Calculated properties

According to r²SCAN, S2 Sc4 Se3 (C2/m, no. 12) has a lowest principal value of ρe-ph at 300 K from r2SCAN with any correction for spin-orbit interaction of 47.13 μΩ·cm.